Computed values

compound, case, functional, remark, largest free energy barrier at 25 °C measured from the reactants or any preceding minimum [kJ/mol], per-bond log10 TST rate (rate in s⁻¹) for 1 M etchant at T = 25 °C
aqueous cleavage of the Si-H bond of SiH(SiH3)2-H (a cluster model of silicon) by acid hydrolysis with H3O⁺, "3 further explicit waters, etchant at 1 mol/L, direct path with no adduct", ωB97M-V/C-PCM//B3LYP-D4, "this method missed its lab check; probably too high, as the hydronium must stay beside the bond", 138.7, -11.5